| compound | symmetry | system | theory | remark | result |
|---|---|---|---|---|---|
| Zn2GeO4 | I41/amd | Bi substituting for Ge, 1 in 4 | DFT (LDA) | doubtful: it includes the strain energy of another functional's geometry | substitution energy 3.01 eV |
| CoAlF6 | R-3 | Hg substituting for Al, 1 in 4 | DFT-HSE06 | - | net spin moment of the cell 15 μB; largest spin moment on one atom 3.355 μB |
| alpha-Ti | P63/mmc | Ga substituting for Ti, 1 in 36 | DFT-PBEsol | - | density of states within about 0.4 eV of the Fermi level 1.245 states/eV per atom |
| Pb₂CdSeTe₂ | P3m1 | (112̄0) surface, film thickness 10.9 Å | DFT-HSE06 | - | electron affinity 3.65 eV |
| Au₃InSb₂ | I4/mmm | (100) surface, film thickness 7.9 Å | SOGGA | doubtful | density of states within about 0.2 eV of the Fermi level 0.592 states/eV per atom |
| Ga₇P₃As₄ | R3m | substitutional Se on the As site (site 3 of 4), Se doping level: 25% | r2SCAN+D3(BJ)-ATM | - | calculated widest gap near the Fermi level 0.362 eV; calculated gap between filled and empty levels 0.000 eV |
| Pb3Cd2S5 | C2/m | - | DFT-PBEsol | - | volume 23.3 Å³ per atom |
| Y2AuCuSi2 | P-6m2 | - | r2SCAN+SOC | - | density of states within about 0.4 eV of the Fermi level 0.420 states/eV per atom |
| LaPtGa2Al | Imm2 | (100) surface, 4.3 Å film | DFT-r2SCAN | - | density of states within about 0.2 eV of the Fermi level 0.849 states/eV per atom |
| V₄AuCuC₂ | P6̄m2 | - | DFT-PBEsol | - | formation energy -0.36 eV per atom |
| Mg2AgGaS4 | I-42m | - | DFT-PBEsol | - | volume 21.7 Å³ per atom |
| ordered YSc₀.₅In₀.₅N₂ | Pmm2 | substitutional P on the N site (next to 3 In, 2 Sc and 1 Y), substituted fraction x = 1/16 | DD-RSH-CAM | - | calculated widest gap near the Fermi level 1.391 eV; calculated gap between filled and empty levels 1.391 eV |
| Ba₂Sr₇ | P3̄1m | neutral Sr on the Ba site, Ba-rich limit, 27-atom supercell | PBEsol+D3 | doubtful: it includes the strain energy of another functional's geometry | formation energy -0.22 eV |
| Ti₂Co₂Al | P4/mbm | (100) surface, film thickness 10.1 Å | DFT-PBEsol | - | density of states within about 0.2 eV of the Fermi level 0.724 states/eV per atom |
| Ba₂Ag₂Se₃ | P1̄ | neutral missing Se atom (3-fold site), 28-atom cell, chemical potentials of the pure elements | r2SCAN-L | doubtful: it includes the strain energy of another functional's geometry | formation energy 3.05 eV |
| VMoC | P3m1 | (112̄0) surface, film thickness 7.4 Å | optB88-vdW | - | density of states within about 0.2 eV of the Fermi level 0.928 states/eV per atom |